We ran MACE-MPA-0 (machine-learned potential) on a neutral silicon antisite on the germanium site in GeSiO4 (space group Pmn2_1) (48-atom cell, from the pure elements) and found that its formation energy is -3.03 eV.
When a neutral molybdenum-site vacancy in NbMoSe4 (niobium molybdenum selenide) (space group P-6m2) (24-atom cell, from the pure elements) is calculated with rev-vdW-DF2, the formation energy is 5.02 eV.
We ran r²SCAN on a neutral gallium-site vacancy in Sc2YGaN4 (scandium yttrium gallium nitride) (space group Pmmm) (32-atom cell, from the pure elements) (remark: doubtful: it includes the strain energy of another functional's geometry) and found that its formation energy is 5.90 eV.
We ran revPBE+D3(BJ) on a neutral selenium antisite on the antimony site (site 3 of 3) in BiSb3Se2Te4 (space group Cm) (30-atom cell, from the pure elements) (remark: doubtful: it includes the strain energy of another functional's geometry) and found that its formation energy is 1.28 eV.